1. trigonal TiSnSi$_{2}$O$_{8}$ (P3): PBE effective mass of electrons 3.01 m₀
2. hexagonal MoSSe (P$\bar{6}$m2), uniaxial [11$\bar{2}$0] strain of -1.5%: r2SCAN+rVV10 (remark: doubtful) effective mass of electrons 0.53 m₀
3. CaPbTe2 (P4/mmm): PBE effective mass of electrons 0.14 m₀
4. hexagonal PbBeSSe (P6$_{3}$mc): rev-vdW-DF2 (remark: doubtful: the gap is so narrow that the bands may be inverted) effective mass of electrons 0.34 m₀
5. trigonal WMo$_{2}$S$_{6}$ (P3m1), uniaxial [11$\bar{2}$0] strain of -2%: PBEsol (remark: doubtful) effective mass of electrons 0.57 m₀
6. Sn3Ge3Si6N16 (P1), -0.75% biaxial strain in the (010) plane: r2SCAN effective mass of electrons 0.35 m₀
7. cubic Cs$_{2}$TaNbO$_{6}$ (Fm$\bar{3}$m): WC effective mass of electrons 0.40 m₀
8. tetragonal HfTiO$_{4}$ (hafnium titanate) (I$\bar{4}$m2), +2.4% equibiaxial strain in (001): PBEsol effective mass of electrons 0.72 m₀
9. cubic Cu$_{8}$O$_{2}$SeS (F$\bar{4}$3m): rev-vdW-DF2 effective mass of electrons 0.55 m₀
10. trigonal YScGaN$_{3}$ (P3m1): PBEsol effective mass of electrons 0.35 m₀
11. rhombohedral MgCdSn$_{2}$O$_{6}$ (R3), shear strain of +5.4% between the [11$\bar{2}$0] and [0001] directions: PBE effective mass of electrons 0.22 m₀
12. 6H-carborundum (P6$_{3}$mc), (11$\bar{2}$0)-plane biaxial strain: +2.4%, cell clamped out of plane: GFN1-xTB (tight binding) effective mass of electrons 0.60 m₀ [experiment: unstrained SiC (6H, P63mc): electron mass = 0.61 m_e]